First-principles data

Compound, Symmetry, Functional, ΔH_mix relative to In5NAs4 (Imm2) and Al5NAs4 (Imm2) [meV atom⁻¹]
Al3In2NAs4, Imm2, SCAN+rVV10, 58.48